orthorhombic SnCl2 (Pnma): calculated and measured properties

### Density
| source | value | notes |
|---|---|---|
| expt. | 3.9 g/cm³ | orthorhombic |
| r2SCAN+rVV10 | 3.64 g/cm³ | calculated |
| r²SCAN | 3.77 g/cm³ | calculated |

### Band gap
| source | value | notes |
|---|---|---|
| expt. | 3.9 eV | - |
| r2SCAN+rVV10 | 3.14 eV | calculated |
| r²SCAN | 3.42 eV | calculated |
| HSE06 | 3.70 eV | calculated |